Simulation summary

GGA-PBEsol predicts that the Ni-Cu-Sn compound Ni3Cu3Sn2 [No. 25] (+3% (100) biaxial strain, out-of-plane dimension fixed) has a density of states N(E) averaged over approximately EF ± 0.2 eV of 0.560 states/eV per atom, a strain energy Es of 22.31 meV/atom and a mean biaxial stress (tension positive) of 8.585 GPa. WC predicts that an isolated sheet of TaSnS2Se2 has a density of states N(E) averaged over approximately EF ± 0.2 eV of 0.410 states/eV per atom.